With r2SCAN+U, we obtain for delafossite CuFeO2 in R-3m (temperature: 150) (remark: without scattering by spins) a r2SCAN+U Boltzmann-transport lattice thermal conductivity κ_l along the highest-κ direction at 150 K of 94.70 W/m-K, a directionally averaged isotopically pure lattice thermal conductivity κ_lat at 150 K from the Boltzmann transport equation with r²SCAN+U of 65.44 W/m-K, an a-axis lattice thermal conductivity κ_lat at 150 K (r2SCAN+U, phonon BTE) of 46.27 W/m-K, a b-axis lattice thermal conductivity κ_l at T = 150 K from Boltzmann transport theory at the r²SCAN+U level of 46.27 W/m-K and a phonon thermal conductivity in the c direction at 150 K from the BTE with r2SCAN+U force constants of 94.70 W/m-K.
With DFT (r2SCAN), we obtain for Ta3Sb in Pm-3n an energy width of the hyperbolic regime of 0.00 eV, a CIE 1976 a,b chroma of 4, a lightness in CIE L*a*b* colour space of 78, a CIE a* of 2, a b* value of -3 and a smallest eigenvalue of the plasma frequency tensor of 2.61 eV.